First-principles data

- bare Cu(111) slab, reaction Hf(NMe2)4 → C8H23HfN4* + H* (by C-H scission; Hf(NMe2)4 = tetrakis(dimethylamido)hafnium) at a full inhibitor layer of 1,3-dimethylimidazol-2-ylidene (bound by IMe → C5H7N2* + ½ H2; 3.4 per nm²), 10 Pa gas pressure, 1.48 nm² cell: transition-state theory on rev-vdW-DF2//r²SCAN+rVV10 (remark: not checked against measurements; a product has no bond to the surface, and might desorb; its electronic state is in doubt; the inhibitors move aside, over an unknown barrier; with estimated vibrations) log10(k_−1/s⁻¹) for the reverse step at 250 °C 5.5
- clean (100) surface of TiN, reaction C4H9S* + H2O → BuSH + OH* at a full inhibitor layer of butanethiol (bound by BuSH → C4H9S* + ½ H2; 5.6 per nm²), 10 Pa gas pressure, 1.78 nm² cell: transition-state theory on optB88-vdW//r²SCAN+rVV10 (remark: r2SCAN+rVV10 missed its lab check on layers' densities and losses) log10(k_−1/s⁻¹) for the reverse step at 250 °C 11.2, Arrhenius activation energy for product desorption into the gas phase at 250 °C 0.87 eV, log10 of the rate coefficient for desorption of the gaseous product in s⁻¹ at 250 °C 10.4, log10 of the reaction probability at 250 °C -0.1
- amorphous Si₃N₄ with 4.3 NH₂ and 4.3 NH per 100 Å² of surface, reaction N-H* + PCl3 → N-PCl2* + HCl, 10 Pa gas pressure, 1.16 nm² cell: transition-state theory on rev-vdW-DF2//r²SCAN+rVV10 (remark: this method missed its lab check on sticking probabilities; its edge-sharing tetrahedra may be unusually reactive; one patch of a glass that a learned potential made; the adsorbed by-product has given its proton to another atom; the slab has a lower form) log10(k_−1/s⁻¹) for the reverse step at 250 °C 0.0
- bare Ru(0001) slab, reaction MoO2Cl2 → MoO2Cl* + Cl* at a full inhibitor layer of butylphosphonic acid (bound by BuPO3H2 → PC4H10O3* + ½ H2; 5.7 per nm²), 10 Pa gas pressure, 1.57 nm² cell: transition-state theory on r²SCAN+rVV10 (remark: not checked against measurements; an inhibitor lifts off the surface, over an unknown barrier; includes a rearrangement of the surface; the inhibitors move aside, over an unknown barrier; the reference layer relaxed to a lower form; the top may be a constrained point on the way into the layer; with estimated vibrations) log10(k_−1/s⁻¹) for the reverse step at 400 °C 11.8
- a-SiO₂ (4.1 OH/nm²), reaction [C11H19O2]* + RuO4 → [C11H19O2]O2RuO2* at a full inhibitor layer of 2,2,6,6-tetramethyl-3,5-heptanedione (enol) (bound by Hthd + OH* → C11H19O2* + H2O; 1.4 per nm²), less one molecule per cell,, 10 Pa gas pressure, 1.45 nm² cell: transition-state theory on rev-vdW-DF2//r²SCAN+rVV10 (remark: not checked against measurements; an unconfirmed saddle; one patch of a glass that a learned potential made; other bonds change too; the slab has a lower form; with estimated vibrations) log10(k_−1/s⁻¹) for the reverse step at 250 °C 2.4
- bare W(110) slab, reaction EtI → C2H4* + I* + H* (in which further bonds part too; EtI = iodoethane), 10 Pa gas pressure, 1.13 nm² cell: transition-state theory on rev-vdW-DF2//r²SCAN+rVV10 (remark: this method missed its lab check on sticking probabilities; a structure isn't fully relaxed; other bonds change too) log10(k_−1/s⁻¹) for the reverse step at 250 °C -14.0
- a-HfO₂ (6.7 OH/nm²), reaction O-H* + Hf(NEtMe)4 → O-Hf(NEtMe)3* + HNEtMe (Hf(NEtMe)4 = tetrakis(ethylmethylamido)hafnium) at a full inhibitor layer of acetylacetone (enol) (bound by Hacac + OH* → C5H7O2* + H2O; 3.3 per nm²), less one molecule per cell,, 10 Pa gas pressure, 1.19 nm² cell: transition-state theory on optB88-vdW//r²SCAN+rVV10 (remark: not checked against measurements; one patch of a glass that a learned potential made; with estimated vibrations) log10(k_−1/s⁻¹) for the reverse step at 250 °C 13.0, log10 of the reaction probability at 250 °C -18.0
- bare Mo(110) slab, reaction Ru(dmpd)2 → C14H21Ru* + H* (by C-H scission; Ru(dmpd)2 = bis(2,4-dimethylpentadienyl)ruthenium), 10 Pa gas pressure, 1.12 nm² cell: transition-state theory on r²SCAN+rVV10 (remark: this method missed its lab check on sticking probabilities) log10(k_−1/s⁻¹) for the reverse step at 250 °C -3.5, log10 of the reaction probability at 250 °C 0.0
- amorphous Al2O3 with 7.2 OH per nm², reaction O-H* + SiMe2(nOct)(NMe2) → O-SiMe2(nOct)* + HNMe2 (SiMe2(nOct)(NMe2) = (dimethylamino)dimethyl(octyl)silane), 2.22 nm² cell, gas at 10 Pa: transition-state theory on HSE06-D3(BJ)//r²SCAN+rVV10 (remark: r2SCAN+rVV10 missed its lab check on sticking probabilities; a lower path may exist; one patch of a glass that a learned potential made; the slab has a lower form) log10(k_−1/s⁻¹) for the reverse step at 250 °C -1.3, log10 of the reaction probability at 250 °C -5.1